Computed values

[RPBE//rev-vdW-DF2] CH3–N bond-breaking step CH3N* → CH3* + N* on Al-terminated D023-ZrAl3(110): activation barrier relative to the adsorbed reactant = 1.62 eV
[r2SCAN+rVV10] low-cristobalite SiO2(101) (single-silanol coverage: 4.9 nm⁻²), band of the bend of OH bonded to Si (mixed with the Si-O stretch of OH bonded to Si; motion of the slab's own bonds; the 3rd highest in wavenumber of 3 such; 2 modes per cell) at the reacting site before the step Zr-O-H* + HfCl4 → Zr-O-HfCl3* + HCl (earlier: ZrCl4 binds at O-H and loses Cl as HCl, then H2O replaces the grafted group's Cl with OH, releasing HCl (three times)), 1.6 nm² cell (remark: such values missed their lab check in r2SCAN+rVV10): minimum harmonic wavenumber among the band's modes = 874 cm^-1, ν̃_harm of the band's highest-wavenumber component = 902 cm^-1, vibrational wavenumber (harmonic, probing field normal to the surface) = 901 cm^-1, infrared absorption wavenumber (harmonic approx., in-plane field) = 878 cm^-1
[r²SCAN] non-crystalline In–Ga–Zn oxide with [In]:[Ga]:[Zn] = 1:1:4, O atom (bonded to 1 Ga and 3 Zn; to 1 Ga and 2 Zn without the defect; 2.41 Å from the defect) at an O vacancy with one H 3.4 Å away (charge -1; as H on metal; the missing O was bonded to 1 Ga and 2 Zn; the metals nearest to the vacant site are Zn at 1.6 Å, Zn at 1.7 Å, Zn at 2.1 Å, Zn at 2.2 Å and Zn at 3.3 Å) (remark: such values missed their lab check; a learned potential made the glass; it may ionize in a larger cell; metals trap two of the electrons, and in HSE06 such forms are almost never as stable as charge +1; includes a lasting rearrangement of the glass): ¹⁷O quadrupolar coupling constant C_Q = 2.01 MHz, quadrupolar asymmetry parameter ηQ = 0.86
[r2SCAN+rVV10] hydroxylated α-Al2O3(1-102), with 4.1 terminal OH and 4.1 bridging OH per nm², after adsorbing 3.3 HCl per nm², 1.22 nm² cell (remark: the starting surface has a lower form): mean QTAIM (Bader) atomic charge of added Cl bonded to 1 Al = -0.79 e, average Cl–Al distance for added Cl with 1 bonded Al neighbours = 2.321 angstrom